Calculated properties

## pristine (111) facet of Pt, ordered monolayer of the sulfonic acid C4H10O3S (R-SO3H → RSO3* + ½ H2, R = butyl)
optB88-vdW on rev-vdW-DF2 geometries results
remark: not checked against measurements; a small difference, which magnifies errors; at one density or more, includes a rearrangement of the surface
incremental reaction energy per added molecule (3.75 → 4.28 nm⁻², negative if exothermic): -1.8 eV
incremental reaction energy per added molecule (4.28 → 5.00 nm⁻², negative if exothermic): -0.4 eV

## the gas-phase ligand exchange PtCl2(CO)2 + Al(C2H5)3 → Pt(C2H5)Cl(CO)2 + Al(C2H5)2Cl
CCSD(T)//ωB97X-D3(BJ) results
remark: not checked against measurements
298 K reaction enthalpy: -131.8 kJ/mol

## the aqueous equilibrium [Cr(C2H8NO)(OH)(H2O)4]³⁺ + C2H7NO ⇌ [Cr(C2H7NO)(C2H8NO)(OH)(H2O)2]³⁺ + 2 H2O, ligand, in any protonation state: ethanolamine
PBE0-D3(BJ)/SMD//B3LYP-D4 with 12 explicit outer waters results
remark: the same calculation in ωB97M-V/SMD missed its lab check; the method's mean absolute error on like measurements is 3.3 log units
log K for binding at 25 °C: 7.5

## wurtzite zinc monoxide (P6_3mc), Nb-for-Zn substitution, charge +3
HSE06 (partly with r2SCAN force constants) + T-matrix results
remark: not checked against measurements; the defect's scattering is probably a little low; a charged defect's resonance can depend on the cell's size; the change in the bonds probably reaches beyond the atoms calculated
lowest resonant phonon-scattering frequency, sharp or broad, from the scattering phase shifts: 2.3 THz

## O-site F dopant in low-density a-InGaZnO4 (5.24 g/cc), at an O site originally bonded to Ga at 1.82 Å, Zn at 1.90 Å, In at 2.11 Å
hybrid DFT (HSE06) results
remark: a learned potential made the glass; not checked against measurements; one site in one model
Fermi level, counted upwards from the conduction band minimum, at which the ion takes two electrons and parts into a neutral O vacancy and a distant ion (charge +1): 0.22 eV

## hafnium(IV) oxide (HfO2) (Pca2_1), Zr-for-Hf substitution neighboring the O self-interstitial, charge -1, spin 1/2, about C1 symmetry, nucleus: Hf with 8 O at 2.02 to 2.88 Å, 2.88 Å from the atom with the most spin
DD-PBE0 on HSE06 geometries results
remark: this charge is never the stable one; the electron may be partly the host's own; the isotropic part lacks core polarization
A_iso(¹⁷⁷Hf): -6.91 MHz
dipolar ¹⁷⁷Hf hyperfine coupling constant T (A∥ = a_iso + 2T): -0.30 MHz

## amorphous 1:4:1 indium-gallium-zinc oxide, O atom (neighbours Ga at 1.92 Å (which has 4 O), In at 2.15 Å (5 O), Ga at 2.18 Å (5 O), In at 2.19 Å (5 O); 2.5 Å from the defect) at an O vacancy (charge +2; the missing O was bonded to 1 In and 2 Ga; nearest metals In at 2.2 Å, Ga at 2.7 Å, Ga at 2.8 Å, In at 3.3 Å and Ga at 3.5 Å), 1 eV broadening, energy scale calibrated to ZnO's measured peak
LAK with a full core hole on r2SCAN geometries results
remark: not checked against measurements; a learned potential made the glass
O K-edge σ_abs at peak 1 of 4: 0.76 Mb
σ_peak (O K-edge, 2nd of 4 peaks): 0.90 Mb
maximum cross-section of the 3rd of 4 peaks in the O K-edge absorption spectrum: 0.77 Mb
maximum cross-section of the 4th of 4 peaks in the O K-edge absorption spectrum: 0.41 Mb

## Ge vacancy near the HfO2/Ge(001) interface, 0.5 Å into the Ge from interface 1, the upper (001) face of Ge against HfO2, at a site bonded to 2 Ge + 2 O
DFT (r2SCAN) results
remark: one site in one model; includes a wider rearrangement of the stack; the same calculation in HSE06 missed its lab check
E(0/-1) − E_V, with E_V of Ge: 0.20 eV

## tetragonal SrTiO3 (I4/mcm), Ag on Ti's site, charge -1, spin 1, about C1 symmetry, nucleus: Ti with 6 O at 1.84 to 2.06 Å, 3.9 Å from the atom with the most spin, mean of 3 alike
hybrid DFT (HSE06) results
remark: hardly checked against measurements for such a metal; some of the distortion may be the host's own
principal value of A(⁴⁷Ti) with the smallest magnitude: -4.62 MHz
⁴⁷Ti hyperfine matrix eigenvalue with the second-largest absolute value: -4.71 MHz
principal value of A(⁴⁷Ti) with the largest magnitude: -7.53 MHz
core correction A_1c to the isotropic ⁴⁷Ti HFCC: 0.52 MHz

## gaseous Te(OH)2, name: dihydroxotellurium
binary-encounter-Bethe (BEB) theory on G0W0 levels//ωB97X-D3(BJ) results
remark: not checked against measurements
electron-impact ionisation rate coefficient for Maxwellian electrons at kT = 2 eV: 4.9e-16 m³/s
electron-impact ionisation rate coefficient for Maxwellian electrons at kT = 3 eV: 3e-15 m³/s
electron-impact ionisation rate coefficient for Maxwellian electrons at kT = 5 eV: 1.6e-14 m³/s
electron-impact ionisation rate coefficient for Maxwellian electrons at kT = 10 eV: 7e-14 m³/s

## rock-salt CaO supercell with 8 of its 16 Ca atoms replaced by Ba, one quasi-random cell, stress-free, space group P1, pseudocubic axes a ≤ b ≤ c
DFT (PBEsol) results
remark: the same calculation in r2SCAN+rVV10 missed its lab check
soft-mode frequency along the a axis: 144 1/cm
frequency of the b-polarised soft phonon: 151 1/cm
soft-mode wavenumber along c: 166 1/cm
Δε_soft/ε_ion along a: 0.10
soft-mode fraction of the ionic dielectric tensor component ε_ion,bb: 0.13
soft-mode fraction of the ionic dielectric constant along c: 0.13

## Mg substituting for Al at the coincidence interface of Al-terminated θ-CuAl2(001) with TiN(001), one solute atom per 0.72 nm², matched at 1:4 surface cells, rotated by 0°, TiN strained by 0.3% and 0.3%
DFT (PBEsol) results
remark: not checked against measurements; an idealized interface, with no sites tried inside the TiN
impurity segregation energy at the most favourable site with respect to a substitutional lattice site in bulk CuAl2 (negative = exothermic): -0.08 eV